DFT results

Compound  Case  Functional  Calculated energy gap [eV]  experiment
plattnerite (lead dioxide)  (110) in-plane biaxial strain of +0.5%  SCAN+rVV10  0.00  unstrained PbO2 (β, P42/mnm): optical gap 1.7 eV